crystal; space group; system; method; remark; result
RuO₄* dissociation to RuO₃* + O* on NH/Ru(0001) with 7.9 NH species/nm²; -; 1.02 nm² cell; RPBE//rev-vdW-DF2; "the layer rearranges into a higher form than its reference, and a lower one may exist; the clean surface's value is doubtful; the top lies below the separated reactants or products"; transition-state energy relative to that on the clean surface, both referenced to the gas phase 1.24 eV
the gas-phase reaction Ta(NEt)Et3 → Ta(NEt)Et2 + Et; -; -; PBE0-D3(BJ); -; "bond dissociation enthalpy at 298 K 299.7 kJ/mol; reaction entropy ΔS_r (298 K, 1 bar) 174 J/(mol K)"
Ru cluster with 6 atoms on Cu(111); -; lowest form found, unreacted with the surface; RPBE; "the same calculation in r2SCAN+rVV10 missed its lab check; the program warned about an electronic state"; detachment energy of one atom to an isolated adatom 2.33 eV
β-silicon carbide; -; point defect K_Si, charge +1, 2 unpaired electrons, no free-carrier scattering, 1e20 defects/cm³; HSE06 (partly with r2SCAN force constants) + T-matrix and Boltzmann transport; "the same calculation in r2SCAN missed its lab check on dopants that give free carriers; the defect's scattering is probably a little low; leaves out scattering by the defect's spin or reorientation; may not be converged in the phonon mesh"; "lattice thermal conductivity reduction at 300 K 61 %; extra thermal resistivity at T = 300 K 2.9 m K/kW"
methylated amorphous SiO₂ with 2.8 Si-CH₃/nm² and 1.4 OH/nm² (model of SiOCH); -; reaction acetone → C3H6O(CH3)* (in which the surface's Si-C bond parts, with what it took from the surface in brackets), 1.45 nm² cell, gas at 10 Pa; transition-state theory on HSE06-D3(BJ)//r2SCAN+rVV10; "r2SCAN+rVV10 missed its lab check on sticking probabilities; one patch of a glass that a learned potential made; the slab may have a lower form; with estimated vibrations"; "log10 of the site-normalized net reaction rate in s⁻¹ at 150 °C, with competing channels neglected -28.5; log10 of the site-normalized net reaction rate in s⁻¹ at 250 °C, with competing channels neglected -23.2; log10 of the site-normalized net reaction rate in s⁻¹ at 350 °C, with competing channels neglected -19.5; log10 of the site-normalized net reaction rate in s⁻¹ at 450 °C, with competing channels neglected -16.9"
gas-phase reaction SnF4(CO) → SnF4 + CO; -; -; PBE0-D3(BJ); -; "Sn-C bond length to the leaving ligand in the reactant 2.624 Å; total Mayer-Wiberg bond order to the leaving ligand 0.26; reciprocal of the compliance constant of the bond that breaks 20 N/m; Bader charge of the leaving ligand in the reactant 0.07 e; electronic dissociation energy to unrelaxed fragments 40 kJ/mol"
surface reaction SiCl₂CH₃* → SiClCH₃* + Cl* on the Si-terminated IrSi(011) surface (axes b < a < c); -; -; harmonic transition-state theory on r2SCAN+rVV10//rev-vdW-DF2; the same calculation in rev-vdW-DF2 missed its lab check on barriers; "base-10 logarithm of the forward reaction rate constant in s⁻¹ at 200 °C 12.3; base-10 logarithm of the forward reaction rate constant in s⁻¹ at 300 °C 12.3; base-10 logarithm of the forward reaction rate constant in s⁻¹ at 400 °C 12.4; log10 of the reverse rate constant in s⁻¹ at 300 °C, per site at unit coverages 6.6"
gaseous Hf(NMe2)(OH)2; -; name: (dimethylamido)dihydroxohafnium; ωB97M-V without VV10//ωB97X-D3(BJ); -; dipole moment 0.77 D
amorphous indium gallium zinc oxide (In:Ga:Zn = 2:2:1 in atomic ratio) with interstitial chlorine; -; at a site where it rests at charge -1 as a chloride ion, with Cl bonded to In at 2.61 Å, In at 2.62 Å, In at 2.90 Å, Fermi level at the conduction band minimum, against ½Cl2; HISS; "a learned potential made the glass; not checked against measurements; one site in one model"; formation energy in charge state -1 -0.99 eV
wurtzite-type GaN with zinc substituted on 25% and titanium on 25% of the cation sites; -; stress-free, one quasi-random Ga24Zn12Ti12N48 cell; r2SCAN+rVV10; not checked against measurements; "a lattice parameter 3.224 Å; c lattice parameter 5.184 Å"
wurtzite GaN with La on 16.7% of the cation sites; -; (0001) film at -1% biaxial strain, one quasi-random Ga40La8N48 cell; PBEsol; the same calculation in r2SCAN+rVV10 missed its lab check; "ε∞ (E ⊥ c) 6.75; ion-clamped dielectric constant parallel to c 6.93"
Al₃N₄Y; Cm, monoclinic; point defect C_Y, an ordered alloy; r²SCAN; -; "nearest-neighbor C-N distance (charge state +1) 1.39 Å; off-center displacement of C (charge state +1) 0.77 Å"
WSi2; I4/mmm; interstitial Pt; PBEsol on r2SCAN geometries; "not checked against measurements; may not be converged with the cell's size"; Pt defect formation energy (reference: elemental bulk Pt) 4.18 eV
vanadium disilicide(101̄1) surface; P6₂22, hexagonal; outer planes as cut: Si2/Si/VSi/V at depths of 0.0/0.6/1.1/1.7 Å; rev-vdW-DF2; not checked against measurements; "surface formation energy (at mid-range chemical potentials) 2.3 J m-2; surface formation energy (Si-poor limit) 2.3 J m-2; surface formation energy (Si-rich limit) 2.2 J m-2"
SiF(ads) layer on HfSi(210) (Si-term., b < c < a); -; 1.07 nm² cell; r2SCAN+rVV10//rev-vdW-DF2; not checked against measurements; average formation energy per adsorbate at a coverage of 15.0 nm⁻², relative to gas-phase HF, SiH₄ and H₂ -1.03 eV
cyclo[C(CH2)CHCHCHCH] adsorbed on Ir(211); -; -; detailed balance with unit sticking on rev-vdW-DF2; this method missed its lab check on binding energies; "log₁₀ of the desorption rate coefficient in s⁻¹ at 200 °C -23.7; log₁₀ of the desorption rate coefficient in s⁻¹ at 300 °C -16.3; log₁₀ of the desorption rate coefficient in s⁻¹ at 400 °C -11.1"
amorphous multicomponent oxide with In, Ga and Zn cations in a mole ratio of 1:4:1; -; "O atom (bonded to 3 Ga; 3.47 Å from the defect) at an O vacancy holding one H (charge +1; as H on metal; the missing O was bonded to 1 In and 2 Ga; nearest metals Ga at 1.9 Å, In at 2.5 Å, Ga at 2.9 Å, Ga at 2.9 Å and Ga at 3.3 Å)"; r²SCAN; "not checked against measurements; a learned potential made the glass; without the cell's charged background, about 0.2 eV higher per unit of positive charge; with the core hole its sign may differ"; "initial-state O 1s core-level binding energy shift relative to the O average in the defect-free film -0.18 eV; initial-state O 1s core-level shift (CLS) from the same atom's binding energy in the pristine structure 0.17 eV"
baddeleyite-type hafnium oxide; -; point defect F_O, charge +1, on the O site with 3 Hf at 2.04 to 2.14 Å, atom: O with 4 Hf at 2.10 to 2.29 Å, 4.2 Å from the defect; PBEsol ΔSCF on r2SCAN geometries; such values missed their lab check; "O 1s binding energy shift with respect to the corresponding site in the pristine bulk 0.44 eV; O 1s XPS chemical shift vs. the mean of all oxygen sites in the defect-free crystal 0.68 eV"
lanthanum-doped HfO₂ in the polar Pca2_1 phase, La on 12.5% of cation sites with compensating V_O on 3.12% of O sites; -; (111) film at 0% biaxial strain, one quasi-random Hf28La4O62 cell; r2SCAN+rVV10; -; "theoretical density 9.841 g/cm3; effective IR-active phonon frequency 278 cm-1"
AlOs; Pm3̄m, cubic; stoichiometric crystal; r2SCAN + transition-state theory with r2SCAN vibrations; "this method missed its lab check on diffusion in compounds; uses lower magnetic states in which it wasn't relaxed; a lower path may exist"; "E_a of the net-transport (non-tracer) diffusivity of Al at 300 °C 5.25 eV; log10 D_Al (cm²/s) at 100 °C, net transport, not tracer -69.4; log10 D_Al (cm²/s) at 300 °C, net transport, not tracer -44.6; log10 D_Al (cm²/s) at 400 °C, net transport, not tracer -37.7; frequency factor D_0 for net Al transport (not the tracer value) 40 cm²/s; V_a of D_Al (net-transport diffusivity, not tracer) 1.35 atomic volumes"
Si dangling bond (backed by two N and one O) near the interface of SiO2 on Si3N4; -; 0.7 Å into the amorphous Si3N4 from interface 2, total charge 0, reaction: Si-H → bare Si + H on a nearby anion; HSE06; "one path at one site in one model; more than one step, with one saddle converged; not checked against measurements"; "barrier for the forward reaction 2.46 eV; activation energy for the reverse reaction, E_a,r 1.81 eV"
bare W(110); -; "reaction PhNMe2 → C8H10N* + H* (by C-H scission; PhNMe2 = N,N-dimethylaniline), 1.13 nm² cell"; r2SCAN+rVV10; not checked against measurements; energy of the adsorbed products relative to the separated reactants -4.55 eV
amorphous indium gallium zinc oxide (In:Ga:Zn = 5:1:3 in atomic ratio) with interstitial hydrogen; -; 168-atom sample no. 3, Fermi level at the conduction band minimum, against ½H2; r²SCAN; "a learned potential made the glass; the activation energy is too high, to judge by measurements"; combined formation (lowest) and long-range migration energy, E_f + E_b, in the +1 charge state -0.19 eV
tungsten carbide; P6̄m2, hexagonal; free-standing 1.28 nm thick (0001) film, 9 atomic layers, both faces W-terminated; r²SCAN; not checked against measurements; "formation energy per atom relative to the bulk compound at 0 K (chemical potential of excess atoms taken from tungsten metal) 0.363 eV/atom; nominal-area surface energy γ (0 K, excess atoms at the chemical potential of bulk W metal) 3.55 J m-2"